Calculated properties

compound; method; shortest Zn-C distance to the leaving ligand in the reactant [Å]; longest Zn-C distance to the leaving ligand in the reactant [Å]; total Wiberg-Mayer bond order to the leaving ligand; relaxed force constant of the bond that breaks [N/m]; Bader charge on the leaving ligand in the reactant [e]; electronic dissociation energy to unrelaxed fragments [kJ/mol]
the gas-phase reaction Zn(C5Me5)2 → Zn(C5Me5) + C5Me5; PBE0-D3(BJ); 1.982; 3.256; 0.65; 184; -0.43; 279